DFT results

[GGA-PBEsol] TaMoSi (space group P-62m), (10-10) surface, 6.0 Å film: calculated bandgap = 0.00 eV